Formula	Symmetry	Theory	Volume [Å^3/atom]
Zn<sub>3</sub>Al<sub>2</sub>Si<sub>3</sub>N<sub>8</sub>	Pm	DFT-PBEsol	10
CoTaNbO6	Cm	DFT-PBEsol	12
Al<sub>3</sub>InN<sub>4</sub>	Pm-3m	PET-OMat-S (machine-learned potential)	10
CuAg<sub>3</sub>SO	R3m	DFT-r2SCAN	20
TiIrO<sub>4</sub>	Cmmm	DFT-PBEsol	11
Zn<sub>2</sub>SSe	P3m1	DFT (LDA)	21
HfNbC<sub>2</sub>	P4/mmm	MACE-MPA-0 (machine-learned potential)	12
CdZnSSe	P3m1	PBE+D3(BJ)+U	24